Computed values

- germanium incorporated at one Si lattice site 1.5 Å beneath the CoSi2(111) surface (Si-terminated): r²SCAN+rVV10 on rescaled rev-vdW-DF2 geometries (remark: the same calculation in rev-vdW-DF2 missed its lab check on pure metals; the thin clean slab is slightly more stable with its upper planes slid) formation energy of substitutional Ge on the Si site (referenced to the elemental solids) 0.77 eV, segregation energy relative to the equivalent site 6.1 Å below the surface (negative if this site is favored) 0.04 eV
- SiO2/Si3N4 (model 2), Si dangling bond (backed by three N) (charge -1; 2.3 Å into the amorphous Si3N4 from the interface; nearest its centre are Si at 0.0 Å, N at 1.9 Å and N at 1.9 Å) in a stack: PBEsol on HSE06 geometries (remark: atoms' shifts narrowly missed their lab check; one small model of the interface) defect-induced initial-state N 1s binding-energy shift for one atom 4.0 Å from the defect center (higher-valued of 2 site types at that distance) -0.45 eV
- CH2NHC* dissociation to CHNHC* + H* at the (111) surface of iridium: rev-vdW-DF2 (remark: this method missed its lab check) Ea from the adsorbed reactant 0.77 eV
- dissociative electron attachment to gas-phase ReO(OH) forming OH⁻ and ReO: r²SCAN-D4//ωB97X-D3(BJ) (remark: not checked against measurements; a ground state's spin is unsure; lacks the spin-orbit correction) thermochemical threshold at 0 K 3.57 eV
- monoclinic HfO2 [P21/c], interstitial Hf, net spin 0 μB at charge +2 and 1 μB at charge +1: HSE06 configuration-coordinate difference ΔQ between the q = +2 and q = +1 equilibrium geometries 2.44 amu^½ Å, max. atomic displacement, +2/+1 0.12 Å
- 2×1-reconstructed Si0.5Ge0.5(100) surface, one Cl per dimer atom, etch step (*Si)SiCl3 + HCl(g) → *SiH + SiCl4(g) (HCl breaking the last Si-Si back bond; once the site has reacted with 2 Cl2), 1.22 nm² supercell: rev-vdW-DF2//r²SCAN+rVV10 (remark: r2SCAN+rVV10 missed its lab check on barriers; a barrierless path may exist; a higher saddle may lie on the way; includes the strain of a crowded layer; one random arrangement of the alloy; other bonds change too; the saddle covers only a later part of the step) energy barrier from the start of the reaction path 0.95 eV, apparent activation barrier relative to the separated reactants -0.23 eV
- Cu + Ir system (two neutral atoms in free space), lowest electronic state obtained, classical binary collision, repulsive part of the potential only, energy in the centre-of-mass frame: scalar-relativistic Hartree-Fock (remark: not checked against measurements) cross section for momentum transfer at an energy of 100 eV 4.34 Å², cross section for momentum transfer at an energy of 300 eV 2.79 Å², cross section for momentum transfer at an energy of 1000 eV 1.61 Å², cross section for momentum transfer at an energy of 3000 eV 0.914 Å²
- Co [P63/mmc], open step along [1-100] on the (0001) surface, unreconstructed, one layer high, from the vicinal (1 1 -2 10) surface with terraces 6.1 Å wide, mean of two alternating steps, mean over the Co atoms with 9 neighbours within 2.92 Å: PBEsol outward relaxation perpendicular to the vicinal surface relative to the bulk-terminated position -0.05 Å, average bond length change relative to bulk -1.1 %, occupied d-band center relative to the Fermi level -2.06 eV, on-site magnetic moment m 1.69 μB
- interstitial H in amorphous Ga-Zn oxide (Ga:Zn = 5:1), 174-atom sample no. 3, Fermi level at the conduction band minimum, against ½H2: HISS (remark: a learned potential made the glass; not checked against measurements) ΔEf of the most stable configuration among the sites, q = +1 0.00 eV, energy of formation at the most favourable site (charge -1, only the hydride included at -1) -0.42 eV
- wurtzite GaN [P63mc], interstitial Ti, charge +3, spin 1/2, about Cs symmetry, nucleus: Ga with 4 N at 1.93 to 2.05 Å, 4.2 Å from the atom with the most spin, mean of 2 alike: HSE06 ⁶⁹Ga quadrupolar coupling constant CQ 27.0 MHz, EFG asymmetry parameter η 0.13, atomic spin population (Voronoi partitioning) 0.000 electrons, net p-electron spin within the atom's projector augmented-wave sphere -0.001 electrons
- Zr at the coincidence-type interphase boundary between (111)-oriented Cu and (0001)-oriented, Ta-terminated trigonal Ta2N, one solute per 0.72 nm² of interface, lattice-matched at 13:9 surface cells with a 13.9° twist, mismatch strain of -1.2% and -1.2% taken up by Ta2N: PBEsol (remark: the same calculation in r2SCAN missed its lab check; an idealized interface, with no sites tried inside the Ta2N; the conductor would break within itself first) Rice-Wang strengthening energy per solute atom (positive = strengthening, negative = embrittling), solute remaining on the Cu surface 0.03 eV
- O interstitial in amorphous Ga-Zn-O (Ga:Zn = 1:5), site optimized at q = 0 to a peroxide unit, with Zn neighbors 1.93 and 2.08 Å from one O and 1.94 and 1.98 Å from the other: HSE06 (relaxed in HSE06) (remark: a learned potential made the glass; not checked against measurements, and a related check on crystals missed; one site in one model; a lower form of another sort isn't counted) (0/-1) thermodynamic transition level below the conduction band edge 0.52 eV, (0/-1) thermodynamic transition level above the valence band edge 2.00 eV
- magnesium- and silicon-codoped wurtzite AlN, with 16.7% and 16.7% of cation sites occupied, respectively, (0001) film, εxx = εyy = +3%, single SQS cell (Al32Mg8Si8N48): LDA (remark: the same calculation in r2SCAN+rVV10 missed its lab check) ion-clamped dielectric constant perpendicular to c 4.61, ion-clamped dielectric constant parallel to c 4.77
- Zn-doped, O-deficient anatase TiO2 (1 Zn_Ti + 1 V_O in 12 f.u.), single-domain Cm phase, lowest-energy configuration sampled, clamped at its stress-free lattice, 0 K, parent anatase axes ordered a ≤ b: r²SCAN+rVV10 with PBEsol's Born charges and ε∞ (remark: this method missed its lab check) average static dielectric constant 37.2, a-axis static dielectric constant 42.6, static dielectric tensor component εbb 44.4, static dielectric tensor component εcc 24.5
- a-Al2O3 functionalized with OH at 7.2 groups/nm², surface Al atom (bonded to 5 O, and to N of the adsorbate; 1.9 Å below the adsorbate-free surface's top heavy atom) beside intact adsorbed HNMe2, areal coverage of 0.90 per square nanometer: r²SCAN ΔSCF on r²SCAN+rVV10 geometries (remark: one small patch, and a learned potential made the glass; the surface is metastable, as it has a lower form; its calibration, in a metal, may not carry over) EB(Al 2p3/2) (adsorbate-free surface E_vac = 0, calibrated to one experimental line) 79.74 eV
- overlayer of CHC on Si-terminated TaSi2(10-12), supercell area of 1.53 nm²: optB88-vdW//rev-vdW-DF2 (remark: not checked against measurements; the surface itself rearranges; lies above a mixture of thinner and denser layers in rev-vdW-DF2) mean formation energy per adsorbate at 7.9 per nm², against CH4(g) and H2(g) 2.97 eV, mean formation energy per adsorbate at 9.8 per nm², against CH4(g) and H2(g) 3.15 eV, mean formation energy per adsorbate at 10.5 per nm², against CH4(g) and H2(g) 3.25 eV
- Ga–P bond oxidation in Ga(OH)2(H2O)-PH2 (GaP model cluster) by aqueous HO2⁻, explicit solvation by 3 extra waters, 1 molar etchant, oxidation in more than one elementary step: ωB97M-V/C-PCM//B3LYP-D4 (remark: this method missed its lab check; includes the metal's uptake of water; the metal may hold too few waters) Gibbs free energy of association of the separated reactants into the reactant complex at 25 °C -67.1 kJ mol⁻¹, Gibbs energy of the first intermediate relative to the separated reactants (with the bond whole and no new group other than water on the metal after the oxidant has split, 25 °C) -312.9 kJ/mol, free energy of the second transition state (2 hydrogen transfers) with respect to the isolated reactants at 25 °C -312.9 kJ mol⁻¹, Gibbs energy of the second intermediate relative to the separated reactants (with the bond whole and no new group other than water on the metal after the oxidant has split, 25 °C) -385.7 kJ/mol, Gibbs energy of the third transition state relative to the separated reactants (Ga-O forms, Ga-P breaks and 2 H transfers, 25 °C) -321.1 kJ/mol, Gibbs free energy of the product complex relative to the separated reactants at 25 °C -416.0 kJ mol⁻¹
- gas-phase ligand exchange between AlCl3 and AlH3 to form AlHCl2 and AlH2Cl: ωB97X-D3(BJ) change in entropy from reactants to products at 298 K and 1 bar 21.1 J/(mol K), ZPE correction to ΔH_rxn 3.1 kJ mol⁻¹
- polar o-HfO2 with 3.12% of the cations replaced by Ba and 1.56% of the O sites left vacant as compensation, fully relaxed, single Hf31BaO63 SQS: r²SCAN+rVV10 (remark: not checked against measurements) unit-cell parameter a 5.253 Å, b-axis lattice parameter 5.019 Å, cell parameter c 5.071 Å
- silicon, W_i defect, charge +1, spin 1/2, about C3v symmetry, nucleus: Si with 4 Si at 2.34 to 2.38 Å and 1 W at 2.50 Å, 2.5 Å from the atom with the most spin: r²SCAN on HSE06 geometries (remark: sensitive to the k-mesh) atomic spin population (Voronoi partitioning) 0.004 electrons
- OH-covered Cu2O(100) (5.6 bridging OH per nm²), a model for native Cu oxide, reaction Mo(C6H6)2 → Mo(C6H6)* + C6H6, surface cell area 1.43 nm²: HSE06-D3(BJ)//r²SCAN+rVV10 (remark: not checked against measurements; a structure isn't fully relaxed) ΔE, separated reactants → separated products, annealed surface 0.24 eV
- copper [Fm-3m, cubic], freestanding (110) thin film (t = 4.05 nm), 32-atomic-layer-thick film: RPBE on rescaled r²SCAN geometries (remark: not checked against measurements) formation energy per atom relative to the parent bulk crystal at 0 K 0.048 eV/atom, effective surface energy γ_eff at 0 K (excess energy per nominal area) 1.28 J/m^2
- adsorbate-free Si0.75Ge0.25(001)-(2×1) with its in-plane lattice constrained to that of Si (−1.0%), reaction SiH3CH3(g) → SiH2CH3* + H* (dissociative adsorption) at the two atoms of one dimer (bare Ge and bare Ge), 2.36 nm² supercell: transition-state theory on RPBE//r²SCAN+rVV10 (remark: r2SCAN+rVV10 missed its lab check on barriers; one random arrangement of the alloy) log10 r (r in s⁻¹ per free site), from the gas phase at 1 Torr and 400 °C -4.0, log10 r (r in s⁻¹ per free site), from the gas phase at 1 Torr and 600 °C -2.5, log10 r (r in s⁻¹ per free site), from the gas phase at 1 Torr and 800 °C -1.6, log10 r (r in s⁻¹ per free site), from the gas phase at 1 Torr and 1000 °C -0.9
- zinc oxide, C_O defect, charge 0, spin 1, about C1 symmetry, nucleus: Zn with 3 O at 1.95 to 1.99 Å and 1 C at 2.04 Å, 2.04 Å from the atom with the most spin: DD-PBE0 on HSE06 geometries ⁶⁷Zn quadrupolar coupling constant CQ 7.84 MHz, atomic spin population (Voronoi partitioning) 0.105 electrons
- amorphous SiO2 (1.4 free OH nm⁻²), one impact of a neutral 50 eV Ar atom, incident at 75° from the normal, on a line that passes 1.57 Å from O 0.6 Å below the top and 1.87 Å from O 0.4 Å below the top, slab at 0 K, at the moment of the greatest force on the projectile: r²SCAN molecular dynamics (remark: one trajectory, not a mean; a learned potential made the glass) instantaneous force on the projectile 15.9 eV/Å, rNN(projectile–O) 1.84 Å, instantaneous penetration depth of the projectile from the topmost host atom (negative above it) -0.89 Å, kinetic energy (KE) of the impinging particle 43.17 eV
- TiN(100) (clean surface), reaction Ru(dmbd)(CO)3 → Ru(dmbd)(CO)2* + CO* (Ru(dmbd)(CO)3 = tricarbonyl(2,3-dimethylbutadiene)ruthenium) at a full inhibitor layer of acetylacetone (enol) (bound by Hacac → C5H7O2* + ½ H2; 3.4 per nm²), less one molecule per cell,, surface cell area 1.78 nm²: r²SCAN+rVV10 (remark: not checked against measurements) ΔETS (vs. separated reactants) 0.62 eV, ETS(inhibited) − ETS(uninhibited), each at its best site 1.61 eV, reaction energy with the products still adsorbed, referenced to the separated reactants -0.34 eV
- the aqueous cleavage of the Si-O bond of Si(CH3)(OH)2-OSiH3 (a cluster model of a low-k organosilicate) by H3PO4 with H3O⁺, 3 further explicit waters, etchant at 1 mol/L, its parts already together, associative path: r²SCAN-D4/SMD//B3LYP-D4 (remark: this method missed its lab check) Gibbs free energy of association of the separated reactants into the reactant complex at 25 °C 7.1 kJ mol⁻¹, G(TS1) − G(separated reactants) for Si–O bond formation with H transfer at 25 °C 65.8 kJ mol⁻¹, relative Gibbs energy of the intermediate adduct (25 °C, separated reactants taken as zero) 61.0 kJ mol⁻¹, Gibbs free energy ΔG at 25 °C of the second transition state, in which the Si–O bond breaks and H is transferred, referenced to infinitely separated reactants 66.7 kJ mol⁻¹, Gibbs free energy of the product complex relative to the separated reactants at 25 °C 23.4 kJ mol⁻¹
- gas-phase ligand exchange between InCl3 and BH3 to form InHCl2 and BH2Cl: PW6B95-D3(BJ)//ωB97X-D3(BJ) (remark: not checked against measurements) enthalpy of reaction at 298 K -12.9 kJ mol⁻¹
- vacant O site near the boundary between Al2O3 and Al0.25Ga0.75N(0001), amorphous Al2O3 on Al0.25Ga0.75N(000-1) (N face), interface no. 2, 1.1 Å from the interface into the Al2O3, site with 3 Al nearest neighbours: TASK (remark: one site in one model; a metastable level in HSE06; a nearby site is lower; a lower state of another sort isn't counted; the defect moves or rebonds away from this site; a lower structure may be missing; the same calculation in HSE06 missed its lab check) energy of the +2/+1 transition level relative to the valence-band edge of Al0.25Ga0.75N 1.03 eV
- Be + Ba system (two neutral atoms in free space), lowest state found, referenced to the free atoms: scalar-relativistic PBE0 (remark: not checked against measurements) V(r = 0.9 Å) 84.97 eV, V(r = 1 Å) 59.00 eV, V(r = 1.1 Å) 41.00 eV, V(r = 1.2 Å) 28.37 eV, V(r = 1.3 Å) 19.63 eV, V(r = 1.4 Å) 13.69 eV
- amorphous InGaZnO4, Zn atom (neighbours O at 1.88, 1.91, 1.98 and 2.22 Å; nearest metal Zn at 2.93 Å; 3.91 Å from the defect) at interstitial H (charge +1; as a hydroxyl; nearest metals Zn at 2.5 Å, Ga at 2.5 Å, In at 2.6 Å, Zn at 2.6 Å and In at 2.9 Å): r²SCAN ΔSCF (remark: not checked against measurements; a learned potential made the glass; includes a lasting rearrangement of the glass; without the cell's charged background, about 0.2 eV higher per unit of positive charge) Zn 2p core-level shift (CLS) from the mean Zn binding energy in the pristine film -0.05 eV
- gaseous Te(SiH3)⁻, singlet, anion of: (silyl)tellurium: ωB97X-D3(BJ) zero-point vibrational energy (ZPVE) 0.670 eV, lowest vibrational frequency in the harmonic approximation 391 cm-1, highest harmonic frequency ω_max 2134 cm-1